Compound; Space group; Case; Method; Remark; Result
Ni(110) surface carrying 2.9 adsorbed hydrogen atoms per nm², with no termination before adsorption; -; 0.68 nm² cell; rev-vdW-DF2//r2SCAN+rVV10; "its electronic state is in doubt; r2SCAN+rVV10 missed its lab check on level shifts"; "work function Φ 4.81 eV; shift in work function (ΔΦ) caused by the surface modification 0.02 eV"
atomic O adsorbed on bare anatase TiO2(101); -; coverage 0.86 per nm²; RPBE-D3//r2SCAN+rVV10; not checked against measurements; "adsorption energy (negative if bound) -1.99 eV; E_ad referenced to 0.5 O2 0.91 eV"
amorphous In-Zn-O with In:Zn = 1:5; -; "In atom (neighbours O at 2.09, 2.09, 2.10, 2.19 and 2.51 Å; nearest metal Zn at 3.16 Å; 4.92 Å from the defect) at an O vacancy (charge +1; the missing O was bonded to 2 In and 2 Zn; nearest metals In at 2.0 Å, Zn at 2.1 Å, In at 2.5 Å, Zn at 2.6 Å and Zn at 3.4 Å)"; HSE06 on r2SCAN geometries; "not checked against measurements; a learned potential made the glass; it may ionize in a larger cell; this method's Ga and In couplings were 30 to 70% too small in two measured radicals; the isotropic part lacks core polarization; this form is never the stable one in HSE06"; "isotropic hyperfine parameter a for In-115 76.3 MHz; A_min(¹¹⁵In) (hyperfine principal value of smallest magnitude) 75.3 MHz; ¹¹⁵In hyperfine coupling tensor principal component (intermediate in magnitude) 75.4 MHz; principal value of A(¹¹⁵In) with the largest magnitude 78.2 MHz"
perovskite SrTiO3 with 3 Ba for Sr in 4 formula units; -; lowest arrangement found, (001) film clamped to the lattice of SrVO3, space group P4mm, pseudocubic axes a ≤ b; PBEsol; "the same calculation in PBEsol on the r2SCAN+rVV10 structure missed its lab check; functionals give different forms of the perovskite cell; for one orientation of the dopants"; "high-frequency dielectric constant along a 6.03; ε_∞ along b 6.03; c-axis electronic dielectric constant 5.06"
amorphous In-Ga-Zn oxide (In:Ga:Zn = 2:1:1); -; "O atom (neighbours Zn at 2.07 Å (which has 4 O), In at 2.16 Å (4 O), In at 2.21 Å (6 O), In at 2.24 Å (6 O); 3.97 Å from the defect) at an O vacancy holding one H (charge 0; as H on metal; the missing O was bonded to 3 In and 1 Zn; nearest metals In at 1.8 Å, Zn at 2.1 Å, In at 2.2 Å, In at 2.4 Å and Ga at 3.3 Å)"; LAK on r2SCAN geometries; "not checked against measurements; a learned potential made the glass; it may ionize in a larger cell; this form is never the stable one in HSE06"; "isotropic hyperfine interaction constant of the ¹⁷O nucleus -30.5 MHz; ¹⁷O hyperfine principal value (smallest in magnitude) -24.0 MHz; ¹⁷O hyperfine tensor eigenvalue of second-largest magnitude -24.0 MHz; largest-magnitude ¹⁷O A-tensor principal component -43.5 MHz"
OSG network (SiCOH) of composition Si32C16O48H32 whose bridging units are 25% CH2; -; reaction Si-O + HBr → Si-Br + H-O of one molecule with one Si-O bond, at one 1.62 Å bond picked for a low product, with the attacked Si bonded to 4 O, and the leaving O to 2 Si at an angle of 131° to the bond; r2SCAN on r2SCAN+rVV10 geometries; "barely checked against measurements; the glass is a bond-switching model; probably about 0.2 eV too low, to judge by coupled cluster on molecules; the highest of 2 saddles"; "transition-state energy relative to the gas-phase molecule and pristine glass 1.80 eV; E_a (from the molecule's lowest state next to the bond) 1.96 eV"
aqueous cleavage of the Si-H bond of Si(OSiH3)3-H (a cluster model of silicon's native oxide) by water (helped by F⁻); -; 3 further explicit waters, etchant at 1 mol/L, associative path; r2SCAN-D4/SMD//B3LYP-D4; this method missed its lab check; "Gibbs free energy of the reactant complex relative to the separated reactants at 25 °C 36.0 kJ/mol; activation free energy ΔG‡ from the isolated reactants to TS1 at 25 °C (H transfer with formation of the Si-O bond) 63.2 kJ/mol; relative Gibbs energy of the intermediate adduct (25 °C, separated reactants taken as zero) 51.6 kJ/mol; relative Gibbs energy of TS2 (Si-H cleavage and H transfer, 25 °C, separated reactants = 0) 71.2 kJ/mol; ΔG of the product complex vs. separated reactants (25 °C) -74.3 kJ/mol"
clean ruthenium (0001) surface; -; pivalic acid adsorbed, 1.01 nm² cell; transition-state theory on rev-vdW-DF2//r2SCAN+rVV10; this method missed its lab check on desorption; "Arrhenius activation energy for molecular desorption (250 °C) 0.99 eV; log10(k_des/s⁻¹) for molecular desorption at 150 °C 5.6; log10(k_des/s⁻¹) for molecular desorption at 250 °C 7.9; log10(k_des/s⁻¹) for molecular desorption at 350 °C 9.4; log10(k_des/s⁻¹) for molecular desorption at 450 °C 10.5"
iridium (Ir); Fm-3m; free-standing 0.67 nm thick (111) film, 3 atomic layers, with 7.8 N atoms/nm² adsorbed in an ordered layer on the top face; RPBE on rescaled r2SCAN geometries; -; N(E_F) per atom of the conductor 1.04 states/(eV atom)
polar orthorhombic ZrO2 (space group 29) with cation-site Lu at 12.5% and compensating O vacancies on 3.12% of the O sublattice; -; stress-free, one quasi-random Zr28Lu4O62 cell; r2SCAN+rVV10; not checked against measurements; computed band-gap energy (counting any defect levels) 4.05 eV
rhodium interstitial in amorphous HfSiO4; -; charge -1, mean over cells' lowest sites; r²SCAN; "this method missed its lab check; a learned potential made the glass"; d_min(Rh–X), X = any neighbouring atom 2.03 Å
SiO2 glass; -; one CH4 molecule, at one cell's lowest site, centred 3.51 Å from the nearest atom of the undisturbed glass, closest contact H to O 2.87 Å; r2SCAN+rVV10; "not checked against measurements; a learned potential made the glass"; "solution energy (relative to the free gas, negative if bound) -0.38 eV; zero-point correction to the dissolution energy 0.03 eV"
gas-phase reaction B(NEtMe)3 + NH3 → B(NH2)(NEtMe)2 + HNEtMe; -; -; PBE0-D3(BJ); "not checked against measurements; the barrier from the reactants' complex may be much higher"; "H_TS − ΣH(separated reactants) at 298 K, one step 109.6 kJ/mol; activation entropy at 298 K and 1 bar for a single step, relative to separated reactants -157 J/(mol K)"
amorphous InGaZnO4; -; "O atom (bonded to 2 In and 1 Ga; 3.26 Å from the defect) at interstitial H (charge +1; as a hydroxyl; nearest metals In at 2.6 Å, In at 2.6 Å, In at 2.8 Å, Ga at 3.3 Å and In at 3.3 Å)"; HSE06 on r2SCAN geometries; "such values missed their lab check; a learned potential made the glass"; electric quadrupole coupling constant C_Q of the O-17 nucleus 3.53 MHz
the aqueous cleavage of the Si-Si bond of Si(SiH3)(SnH3)(OH)-SiH3 (a cluster model of SiGeSn) by HF; -; 3 further explicit waters, etchant at 1 mol/L, associative path; r2SCAN-D4/SMD//B3LYP-D4; "this method missed its lab check; a structure keeps a stray imaginary mode"; "ΔG‡ at 25 °C (maximum rise in G from the reactants or any prior minimum) 96.5 kJ/mol; log10 of the per-bond transition state theory rate in s⁻¹ at 25 °C in 1 M etchant -4.1"
substitutional Ti on Si sites at the Σ11 (113)[1-10] STGB in fluorite CoSi2; -; 1.07 solute atoms per nm²; LAK + Landauer transport; "the same calculation in r2SCAN missed its lab check on pure metals' clean boundaries; may not be converged"; "RA_doped − RA_clean 0.29 fΩ m²; RA product 2.35 fΩ m²; mean electron reflection probability 65.1 %; Landauer conductance per unit area 0.2770 ×10¹⁵ S/m²"